First-principles data

monoclinic zirconium(IV) oxide, Y–F complex (Y_Zr–F_O), charge +1, spin 1/2, on the O site with 3 Zr at a mean 2.09 Å, about C1 symmetry, nucleus: Zr with 7 O at 2.06 to 2.27 Å, 4.3 Å from the atom with the most spin; PBEsol on HSE06 geometries (remark: the isotropic part is numerically unsure by about 3 MHz; the isotropic part lacks core polarization); ⁹¹Zr isotropic hyperfine coupling constant -1.64 MHz
hafnium zirconate (space group Pc), Y–Ga complex (Y_Hf–Ga_Hf), polar orthorhombic phase, Hf and Zr in alternate (001) planes, charge -1, spin 1/2, about C1 symmetry, nucleus: Zr with 7 O at 2.02 to 2.27 Å, 2.27 Å from the atom with the most spin; HSE06 hybrid DFT (remark: a lower, rearranged state exists; the isotropic part is numerically unsure by about 3 MHz; the isotropic part lacks core polarization); ⁹¹Zr isotropic hyperfine coupling constant 6.39 MHz